DFT results

| formula | symmetry | case | functional | remark | result |
|---|---|---|---|---|---|
| O$_{2}$Sn | P4$_{2}$/mnm | cleavage fracture on (110) planes, rutile-type, interlayer spacing 0.75 Å at the cleavage plane, O as the top layer of each surface | DFT (r2SCAN) | - | decohesion stress at 0.15 Å opening without atomic relaxation 19.2 GPa; decohesion stress at 0.3 Å opening without atomic relaxation 26.2 GPa; decohesion stress at 0.45 Å opening without atomic relaxation 27.4 GPa; decohesion stress at 0.6 Å opening without atomic relaxation 25.6 GPa; decohesion stress at 0.8 Å opening without atomic relaxation 21.6 GPa; decohesion stress at 1.05 Å opening without atomic relaxation 16.0 GPa |
| Ir | Fm-3m | cleavage through a sheet of La on Ir sites in the (111) plane, 3.91 La per nm² or 1 per 4 primitive cells of the plane, neutral cell, cut between atomic planes 2.22 Å apart | DFT (r2SCAN) | r2SCAN probably overstates the clean faces' magnetism | decohesion stress at 0.25 Å opening without atomic relaxation 25.5 GPa; decohesion stress at 0.45 Å opening without atomic relaxation 30.2 GPa; decohesion stress at 0.65 Å opening without atomic relaxation 28.5 GPa; decohesion stress at 0.9 Å opening without atomic relaxation 23.3 GPa; decohesion stress at 1.4 Å opening without atomic relaxation 12.9 GPa; decohesion stress at 2.2 Å opening without atomic relaxation 4.21 GPa |
| Al$_{2}$MgO$_{4}$ | Fd$\bar{3}$m | cleavage fracture on (111) planes, spinel, cleaved between planes separated by 0.58 Å, Mg-terminated on one side and Al-terminated on the other | DFT (r2SCAN) | - | decohesion stress at 0.15 Å opening without atomic relaxation 26.7 GPa; decohesion stress at 0.3 Å opening without atomic relaxation 41.0 GPa; decohesion stress at 0.45 Å opening without atomic relaxation 47.5 GPa; decohesion stress at 0.6 Å opening without atomic relaxation 49.3 GPa; decohesion stress at 0.8 Å opening without atomic relaxation 47.5 GPa; decohesion stress at 1.05 Å opening without atomic relaxation 41.8 GPa |
| Nb | Im$\bar{3}$m | cleavage along a (110) plane decorated with H interstitials, 3.24 H atoms/nm² (1 per 4 primitive surface cells), charge-neutral supercell, cleaved between atomic layers 2.34 Å apart | DFT (r2SCAN) | - | decohesion stress at 0.25 Å opening without atomic relaxation 17.9 GPa; decohesion stress at 0.45 Å opening without atomic relaxation 25.1 GPa; decohesion stress at 0.65 Å opening without atomic relaxation 27.3 GPa; decohesion stress at 0.9 Å opening without atomic relaxation 25.9 GPa; decohesion stress at 1.4 Å opening without atomic relaxation 17.6 GPa; decohesion stress at 2.2 Å opening without atomic relaxation 7.07 GPa |
| IrSi | Pnma | cleavage fracture on (001) planes, isostructural with MnP, b axis shortest and c longest, split between layers 0.79 Å apart to give two silicon-terminated surfaces | DFT (r2SCAN) | r2SCAN probably overstates the clean faces' magnetism | decohesion stress at 0.15 Å opening without atomic relaxation 21.1 GPa; decohesion stress at 0.3 Å opening without atomic relaxation 31.8 GPa; decohesion stress at 0.45 Å opening without atomic relaxation 35.9 GPa; decohesion stress at 0.52 Å opening without atomic relaxation 36.2 GPa; decohesion stress at 0.6 Å opening without atomic relaxation 35.8 GPa; decohesion stress at 0.8 Å opening without atomic relaxation 32.5 GPa |
| Mo | Im$\bar{3}$m | brittle cleavage along a (100) sheet of As solutes occupying Mo lattice sites, 2.52 As atoms/nm² (1 per 4 primitive surface cells), charge-neutral supercell, cleaved between atomic layers 1.58 Å apart | DFT (r2SCAN) | r2SCAN probably overstates the clean faces' magnetism | decohesion stress at 2.2 Å opening without atomic relaxation 10.5 GPa |